Computed values

When Ga$_6$MgSn [P4/mmm, #123] is calculated with r2SCAN meta-GGA, the ratio of absorption cross-section to particle volume for a small sphere suspended in water at wavelengths of 400 to 700 nm is 2.8 μm²/μm³ and the ratio of absorption cross-section to particle volume for a small sphere suspended in water at wavelengths of 700 to 1350 nm is 0.84 μm²/μm³. We ran r2SCAN meta-GGA on Ba$_3$C$_4$Ir [C2/m, #12] and found that its width of the hyperbolic frequency range is 0.03 eV and its mean imaginary part of the interband dielectric function from 800 to 2500 nm is 2.3. When B$_{10}$PtY$_2$ [Pbam, #55] is calculated with r2SCAN meta-GGA, the E$_{form}$ is -0.57 eV atom⁻¹. When AlCaH$_6$K [P312, #149] is calculated with r2SCAN meta-GGA, the E$_{form}$ is -0.34 eV atom⁻¹. When Ca$_6$Fe$_7$O$_{24}$V$_3$ [I$\bar{4}$3d, #220] is calculated with r2SCAN+U, the E$_{form}$ is -2.49 eV atom⁻¹. We ran r2SCAN meta-GGA on Ba2Ag2Au [Amm2] and found that its DOS at the Fermi level is 0.52 per eV per atom. We ran r2SCAN meta-GGA on Ho$_{2}$O$_{2}$(CN$_{2}$) [P-3m1] and found that its E$_{form}$ is -2.45 eV atom⁻¹. We ran r2SCAN meta-GGA on BeNa$_3$O$_3$ [P2$_1$/c, #14] and found that its V/N is 11.4 Å3/atom.